DFT-HSE06 run on O vacancy with added 2 H near the interface of SiO2 on the polar faces of 4H-SiC, 2.6 Å into the a-SiO2 from interface 1, (0001) Si face of 4H-SiC in contact with SiO2 (remark: one site in one model; shallow levels aren't counted; includes a wider rearrangement of the stack; its rebonding leaves an atom further out short of a bond) finished: lowest-formation-energy charge state with the Fermi level at the valence band edge of 4H-SiC = 2 e, q(EF = EC), 4H-SiC = 0.00 e